Calculated properties

monoclinic ZrO2 (space group P21/c), Cl on O's site next to Y on Zr's site, charge 0, on the O site with 3 Zr at 2.05 to 2.16 Å, atom: Zr with 6 O at 2.05 to 2.28 Å and 1 Cl at 2.44 Å, 2.4 Å from the defect; r2SCAN ΔSCF (remark: such values missed their lab check, which had only other elements); ΔBE(Zr 3d) vs. defect-free bulk 0.03 eV; initial-state component of the zirconium 3d XPS chemical shift, referenced to the defect-free host 0.09 eV; final-state contribution to the Zr 3d core-level shift relative to the perfect crystal -0.06 eV
amorphous In-Ga oxide (In:Ga = 3:1), O atom (bonded to 2 In and 2 Ga; 2.74 Å from the defect) at an O vacancy (charge +2; the missing O was bonded to 3 In; nearest metals In at 2.4 Å, In at 2.6 Å, In at 2.8 Å, In at 2.8 Å and Ga at 2.9 Å); LAK on r2SCAN geometries (remark: such values missed their lab check; a learned potential made the glass); C_Q(¹⁷O) 4.14 MHz
initially clean (100) surface of ZrN after 4.8 N per nm² have each been replaced by 3 Cl, surface area of 0.84 nm² per cell; r2SCAN+rVV10 (remark: a rebuilt layer, which a real surface needn't reach); work function 4.79 eV; work function change relative to the unmodified surface 2.51 eV
clean monoclinic HfO2(001) surface, O atom (bonded to C, and to Hf of the surface) of intact adsorbed Mo(CO)6, adsorbed at a surface density of 0.95 × 10¹⁴ per cm²; PBEsol ΔSCF on r2SCAN+rVV10 geometries (remark: not checked against measurements; the surface is metastable, as it has a lower form; a bond of the surface opens); shift in O 1s binding energy from O bonded to C in gaseous hexacarbonylmolybdenum -1.23 eV